tetragonal MgO3Zn2 (I-4m2) | PBEsol | formation energy: -1.9 eV/atom